O substituting for Cl in Tl2ReCl6 (space group Fm-3m) (1 in 24) was studied in DFT (r2SCAN) (remark: not the ground state), where its total magnetization of the cell equals 9 μ_B and its maximum spin magnetic moment on a single atom equals 2.027 μ_B.
Within hybrid DFT (HSE06), CaAu2AgAl2(11-20) (space group P-3m1, no. 164) (6.6 Å film) is found to have an electronic density of states near the Fermi level (within about 0.2 eV) of 0.368 states/eV per atom.